Simulation summary

compound  system  method  remark  effective Hubbard correlation energy U of the defect [eV]
oxygen interstitial (O_i) in low-density amorphous InGaZnO<sub>4</sub>, density 4.75 g/cc  peroxo site (q = 0 geometry), O(1)–In 2.17/2.25 Å, O(2)–Zn 2.09 Å, O(2)–In 2.16 Å  HISS  a learned potential made the glass; not checked against measurements, and a related check on crystals missed; a single hole may be bound too weakly; one site in one model; includes a lasting rearrangement of the glass  -1.28